First-principles data

| Crystal | Method | Relative energy E_rel (reference: P6222 structure) [meV/atom] |
|---|---|---|
| rutile (TiO2) | GGA-PBE | -5.12 |